Computed values

## PuOsB<sub>2</sub> (Pnma, #62), Ta-for-Pu substitution, 1 in 8
r2SCAN meta-GGA results
density of states within about 0.4 eV of the Fermi energy: 0.520 states/eV per atom
spin polarization near the Fermi level: 62.62 %
total spin moment per cell: 29.65 μB
largest local magnetic moment (spin contribution): 4.560 μB

## Al<sub>8</sub>Si (I4/mmm, #139), Tl-for-Al substitution (next to 10 Al and 2 Si), 1 in 64
r2SCAN+SOC results
density of states within about 0.4 eV of the Fermi energy: 0.379 states/eV per atom

## RuIrCu2Al8 (C222), neutral Cu vacancy (next to 8 Al and 2 Ru), 36-atom cell
HSE06 hybrid DFT results
density of states within about 0.4 eV of the Fermi energy: 0.308 states/eV per atom

## YV2Pd9 (P4/mmm)
GGA-PBEsol results
density of states within about 0.4 eV of the Fermi energy: 0.765 states/eV per atom
spin polarization near the Fermi level: 64.50 %
largest local magnetic moment (spin contribution): 0.991 μB

## TiMo<sub>4</sub> (R-3m, #166), Ag-for-Ti substitution, 1 in 7
rMS-RPBEl results
density of states within about 0.4 eV of the Fermi energy: 0.642 states/eV per atom

## Zr<sub>2</sub>TiTe<sub>6</sub>, sheet
r2SCAN meta-GGA results
remark: doubtful
density of states within about 0.4 eV of the Fermi energy: 0.287 states/eV per atom

## Ta<sub>6</sub>WC<sub>7</sub> (C2/m, #12), neutral W-on-Ta antisite (site 1 of 3), 56-atom cell
r2SCAN meta-GGA results
density of states within about 0.4 eV of the Fermi energy: 0.324 states/eV per atom

## Ni<sub>7</sub>AgB<sub>4</sub> (Imma, #74), middle pair
AM05 results
density of states within about 0.4 eV of the Fermi energy: 0.598 states/eV per atom

## Hf3TiSe5Te3 (P3m1), Cl substituting for Se (site 5 of 5), 20% Cl
HSE03 results
density of states within about 0.4 eV of the Fermi energy: 0.337 states/eV per atom

## TaMn<sub>4</sub>Zn (F-43m, #216)
r2SCAN meta-GGA results
density of states within about 0.4 eV of the Fermi energy: 1.009 states/eV per atom
spin polarization near the Fermi level: 36.25 %

## Sc<sub>2</sub>Ti<sub>2</sub>BiSb (I4mm, #107), neutral Sc-on-Bi antisite, 30-atom cell
WC results
density of states within about 0.4 eV of the Fermi energy: 1.175 states/eV per atom

## IrCuIn<sub>4</sub> (P4/mmm, #123), neutral Ir vacancy defect, 24-atom cell
GGA-PBEsol results
density of states within about 0.4 eV of the Fermi energy: 0.441 states/eV per atom

## auricupride (AuCu<sub>3</sub>)
HSE06 hybrid DFT results
density of states within about 0.4 eV of the Fermi energy: 0.224 states/eV per atom

## Au4Sn2Sb (P21/m)
r2SCAN meta-GGA results
density of states within about 0.4 eV of the Fermi energy: 0.399 states/eV per atom

## Ba<sub>2</sub>FeO<sub>2</sub>F<sub>2</sub> (I4/mmm, #139)
N12 results
density of states within about 0.4 eV of the Fermi energy: 0.363 states/eV per atom
spin polarization near the Fermi level: -72.59 %
largest local magnetic moment (spin contribution): 2.996 μB

## Ir3Sn7 (Im-3m)
HSEsol results
density of states within about 0.4 eV of the Fermi energy: 0.112 states/eV per atom

## fluorite-type PtSn<sub>2</sub>
LAK results
remark: doubtful
density of states within about 0.4 eV of the Fermi energy: 0.354 states/eV per atom

## Ti3AsSe3 (P63/m)
r2SCAN+SOC results
density of states within about 0.4 eV of the Fermi energy: 0.667 states/eV per atom

## Nb2VO6 (P42/mnm), Ti substituting for V, 1 in 4
HSE06 hybrid DFT results
remark: not the ground state
density of states within about 0.4 eV of the Fermi energy: 0.116 states/eV per atom
spin polarization near the Fermi level: 44.35 %
total spin moment per cell: 11 μB
largest local magnetic moment (spin contribution): 2.263 μB

## Zr<sub>2</sub>CrZn (P4/mmm, #123), Ni-for-Cr substitution, 1 in 8
r2SCAN meta-GGA results
density of states within about 0.4 eV of the Fermi energy: 0.786 states/eV per atom
spin polarization near the Fermi level: -28.92 %
largest local magnetic moment (spin contribution): 2.924 μB

## Pt<sub>5</sub>AgSi (P4/mmm, #123)
TM results
density of states within about 0.4 eV of the Fermi energy: 0.723 states/eV per atom

## BaRuRhP2 (I-4m2), neutral P vacancy, 25-atom cell
GGA-PBEsol results
density of states within about 0.4 eV of the Fermi energy: 0.390 states/eV per atom

## AgCu<sub>4</sub>In (F-43m, #216), neutral In vacancy defect, 24-atom cell
HSE06 hybrid DFT results
density of states within about 0.4 eV of the Fermi energy: 0.261 states/eV per atom

## Ca2Ir4InGe3 (C222)
TASK results
density of states within about 0.4 eV of the Fermi energy: 0.363 states/eV per atom